DFT results

crystal; symmetry; case; functional; remark; result
a-InGaZnO (In:Ga:Zn = 4:2:3); -; "O atom (bonded to 2 In, 1 Ga and 1 Zn; 3.63 Å from the defect) at interstitial H (charge +1; as a hydroxyl; nearest metals Ga at 2.4 Å, In at 2.7 Å, Ga at 2.8 Å, In at 2.8 Å and In at 2.8 Å)"; r²SCAN; "not checked against measurements; a learned potential made the glass; without the cell's charged background, about 0.2 eV higher per unit of positive charge; with the core hole its sign may differ"; "initial-state O 1s binding-energy shift (relative to its element's mean in the defect-free film) 0.28 eV; initial-state O 1s binding-energy shift (relative to the same atom without the defect) 0.17 eV"
ZrSi2 (zirconium disilicide); #63; randomly located silicon vacancy defects (V_Si), 11.8 defects per 100 lattice sites, i.e. 18% of the Si sublattice; PBEsol; -; density of states at the Fermi level 0.44 states/(eV atom)
clean (110) surface of molybdenum; -; one impact of a neutral 25 eV Cl atom, incident along the normal, on a line that passes 0.87 Å from Mo at the top and 0.84 Å from Mo 2.1 Å below the top, slab at 0 K; r2SCAN molecular dynamics; "not checked against measurements; one trajectory, not a mean"; "kinetic energy of the reflected Cl 6.43 eV; share of its energy that the reflected Cl keeps 25.7 %; exit angle of the reflected Cl (from the normal) 37 degrees; scattering angle of the reflected Cl (from its incident direction) 143 degrees"
amorphous HfO2 with 6.7 OH per nm²; -; "Cl atom (in Cl4MoO; bonded to Mo, and to Hf of the surface) of reacted MoOCl4 (split into Cl3MoO (on O) and Cl (on Hf)), coverage 0.84 per nm²"; r2SCAN ΔSCF on r2SCAN+rVV10 geometries; "its lab check passed, but had no case like this; one small patch, and a learned potential made the glass; other products may be lower"; core-level Cl 2p3/2 binding energy (from the vacuum level of the adsorbate-free surface, calibrated to one measured line) 202.82 eV